[r2SCAN on HSE06 geometries] w-AlN, complex of H at an interstitial site and a substitutional Sc impurity at the Al site, q = 0, S = 1/2, approximate Cs symmetry (remark: this charge is never the stable one): summed spin population Σρ(Al) = 0.06 electrons, summed spin population Σρ(H) = 0.51 electrons, summed spin population Σρ(N) = 0.41 electrons, summed spin population Σρ(Sc) = 0.02 electrons